r2SCAN+D3(BJ)-ATM gives triclinic N3 Zr4 [P-1, triclinic] an average DOS within approximately ±0.4 eV of the Fermi level of 0.364 states/eV per atom.
r2SCAN+SOC predicts that a substitutional Pb impurity at the In site (4-fold site) in orthorhombic Ge1 In3 Sr2 Zn4 [C222, orthorhombic] (site fraction 1/9) has an average DOS within approximately ±0.4 eV of the Fermi level of 0.351 states/eV per atom.
MS-B86bl gives a neutral interstitial O atom in rhombohedral Sb1 Te1 Y2 [R-3m, rhombohedral] (supercell size: 28 atoms) an average DOS within approximately ±0.4 eV of the Fermi level of 0.326 states/eV per atom.
HISS predicts that La4SnAsS2 [P2/m] has an average DOS within approximately ±0.4 eV of the Fermi level of 0.243 states/eV per atom.
PBEsol gives a substitutional Si impurity at the P site (3-fold site) in monoclinic As3 B2 In3 P2 [Cm, monoclinic] (site fraction 1/6) (remark: doubtful: it relaxed to a cell whose proportions differ from the given one's by over 8%) an average DOS within approximately ±0.4 eV of the Fermi level of 0.125 states/eV per atom.
LDA gives a neutral interstitial N atom in hexagonal Ca1 Ni3 Si2 [P6/mmm, hexagonal] (supercell size: 36 atoms) an average DOS within approximately ±0.4 eV of the Fermi level of 0.517 states/eV per atom.
mBEEF predicts that a neutral missing vanadium atom in kagome metal KV3Sb5 (supercell size: 27 atoms) has an average DOS within approximately ±0.4 eV of the Fermi level of 0.525 states/eV per atom.
MS-B86bl gives a neutral missing Mo atom (site 3 of 3) in trigonal Al1 Mo3 N6 W2 [P3m1, trigonal] (supercell size: 48 atoms) an average DOS within approximately ±0.4 eV of the Fermi level of 0.534 states/eV per atom.